DFT results

* Pd4CdAg2 (space group Immm): r2SCAN DOS within ~0.2 eV of EF 0.526 states/eV per atom
* Ru2Sn3Pb (space group Fmm2): HSE06 DOS within ~0.2 eV of EF 0.485 states/eV per atom, G_VRH 66.16 GPa, Hill Young's modulus EH 169.8 GPa, Poisson's ratio (Voigt–Reuss–Hill average) 0.283, vL (polycrystal) 4.517 km s⁻¹, transverse wave speed cT in a polycrystalline solid 2.485 km s⁻¹
* YHfPt2 (space group P4/mmm): LDA (remark: doubtful) DOS within ~0.2 eV of EF 0.740 states/eV per atom
* HfTiGe (space group P-62m), +2% uniaxial deformation along [11-20], cell otherwise fixed: PBEsol DOS within ~0.2 eV of EF 0.500 states/eV per atom, strain energy Es 5.290 meV atom⁻¹, uniaxial normal stress (compression negative) 4.998 GPa
* MnNi3S4 (space group P-43m): PBEsol DOS within ~0.2 eV of EF 0.515 states/eV per atom, G_VRH 32.41 GPa, Hill Young's modulus EH 85.02 GPa, c11 148.1 GPa, c12 38.84 GPa, c44 22.53 GPa
* Co3Mo2Al (space group P4/mmm): WC DOS within ~0.2 eV of EF 0.490 states/eV per atom
* IrIn4 (space group Im-3m), in the FeIn4 lattice: optB88-vdW DOS within ~0.2 eV of EF 0.789 states/eV per atom
* Hg2Cd2STe3 (space group Pmmm): LDA DOS within ~0.2 eV of EF 0.379 states/eV per atom
* PtPdSi2 (space group P21/m), -1% (100) biaxial strain: SCAN DOS within ~0.2 eV of EF 0.235 states/eV per atom
* LaMnSi2 (space group Cmcm): HSE06 DOS within ~0.2 eV of EF 0.218 states/eV per atom, spin polarization P close to the Fermi level 0.40 %, largest on-site spin moment 4.133 μ_B; vs measured: ordered moment 2.07 μB (TbFeSi2 type, for Mn, neutron diffraction)
* Mg2B3 (space group C2/m), on the lattice of Mg2C3: BLYP (remark: doubtful: a control may not isolate what it is meant to, or may not be quite as described) DOS within ~0.2 eV of EF 0.241 states/eV per atom
* RuPdNi2B2 (space group Fmm2), (010) biaxial strain, ε∥ = -2.4%, ε⊥ = 0: r2SCAN (remark: doubtful: the average over energy may be far from the value at the Fermi level itself, and can even change the other way) DOS within ~0.2 eV of EF 0.417 states/eV per atom
* LuFeZn4 (space group F-43m): rMS-RPBEl DOS within ~0.2 eV of EF 0.271 states/eV per atom, spin polarization P close to the Fermi level -74.27 %, largest on-site spin moment 1.838 μ_B
* MgTi2C (space group R3m): WC DOS within ~0.2 eV of EF 0.714 states/eV per atom, Fermi-surface average of vF 2.618 10⁵ m/s
* Ag2Bi2SeS5 (space group Cm), external pressure of 3 GPa: r2SCAN+rVV10 (remark: doubtful: the average over energy may be far from the value at the Fermi level itself, and can even change the other way) DOS within ~0.2 eV of EF 0.454 states/eV per atom
* NiCo2Cu2Al (space group Imm2), on the lattice of IrCo2Cu2Al: HSE06 DOS within ~0.2 eV of EF 0.335 states/eV per atom, spin polarization P close to the Fermi level -14.87 %, largest on-site spin moment 2.246 μ_B
* PdGeSe4 (space group P2/m), +2% (100) biaxial strain: rev-vdW-DF2 DOS within ~0.2 eV of EF 0.322 states/eV per atom, strain energy Es 7.343 meV atom⁻¹, average in-plane stress (σxx + σyy)/2 (tensile > 0) 2.587 GPa
* Ag4InSn2Sb (space group I4/mmm): HSE06 DOS within ~0.2 eV of EF 0.436 states/eV per atom
* Hf4C3Se (space group Cmmm): r2SCAN DOS within ~0.2 eV of EF 0.232 states/eV per atom, G_VRH 138.8 GPa, Hill Young's modulus EH 341.2 GPa, Poisson's ratio (Voigt–Reuss–Hill average) 0.229, vL (polycrystal) 5.700 km s⁻¹, transverse wave speed cT in a polycrystalline solid 3.379 km s⁻¹
* Zr5W3 (space group P4/mmm): MN15-L DOS within ~0.2 eV of EF 1.407 states/eV per atom
* MgCo4In3 (space group P4/mmm): PBEsol+SOC DOS within ~0.2 eV of EF 0.483 states/eV per atom
* TiW2Al6 (space group C222): vdW-DF DOS within ~0.2 eV of EF 0.789 states/eV per atom
* HfAg (space group P4/nmm): rMS-RPBEl DOS within ~0.2 eV of EF 0.533 states/eV per atom, Fermi-surface average of vF 4.856 10⁵ m/s
* D019 WIr3: PBEsol DOS within ~0.2 eV of EF 0.523 states/eV per atom